First-principles data

## Ni-doped Σ5 (001) twist grain boundary of fcc Cu, solute in place of Cu, solute density per area 3.13 nm⁻²
DFT (r2SCAN) results
remark: the solute's site lies off the boundary plane
shortest Ni–Cu interatomic distance: 2.46 angstrom
Ni solute Bader net charge: -0.08 e
additional expansion perpendicular to the boundary plane vs. the clean boundary: -0.04 angstrom